DFT results

## WMo3S8 (Imm2, no. 44), ε_[100] = +1%, uniaxial
GFN1-xTB (tight binding) results
remark: doubtful: it relaxed to a cell whose proportions differ from the given one's by over 8%
calculated VBM–CBM gap: 0.97 eV

## indium(I) bromide (InBr), free-standing 2D crystal
DFT (LDA) results
direction-averaged hole mass m_h (harmonic mean): 0.387 m_e
mean in-plane stiffness (2D Young's modulus): 12.92 N/m

## RuCoNi2Ge4 (Pm), +3% biaxial strain in the (001) plane, other dimensions held
DFT-PBE results
DOS within ~0.4 eV of E_F: 0.488 states/eV per atom

## BiMgCs (P4/nmm, no. 129)
DFT-r2SCAN results
calculated lowest direct bandgap: 1.071 eV